Calculated properties

- In3Al2N4As (R3m, rhombohedral), (10-10) in-plane biaxial strain of -2%: r²SCAN N(E) within ~0.2 eV of E_F 0.050 states/eV per atom, strain energy E_s 9.048 meV/atom, average of the two in-plane principal stresses (tension taken as positive) -4.593 GPa
- CsNa2As (Fm-3m, cubic): PET-OMAD-S (machine-learned potential) ΔE_f -0.29 eV per atom
- Ta5V (P-3m1): HSE06 B_0 202 GPa
- Au3Zn (P4/mmm, tetragonal): HSE06 ΔE_f -0.14 eV per atom
- KAgF2 (P6_3/mmc, hexagonal), (11-20) in-plane biaxial strain of -1.5%: DD-PBE0 calculated band gap E_g 5.88 eV
- YTlSe2 (P6_3/mmc, hexagonal), (0001) in-plane biaxial strain of +1%: r²SCAN lowest Γ-point phonon frequency excluding acoustic modes (imaginary reported as negative) 32.95 1/cm, orientationally averaged electronic relative permittivity ε_r,∞ 7.126, directionally averaged long-wavelength refractive index 2.670, double refraction (n_e − n_o) 0.121
- GaGe (P4/nmm, tetragonal): r²SCAN (remark: doubtful: it includes the strain energy of another functional's geometry) ΔE_f 0.34 eV per atom
- MgAl2HfO6 (R3): r²SCAN effective mass of electrons 0.84 m_0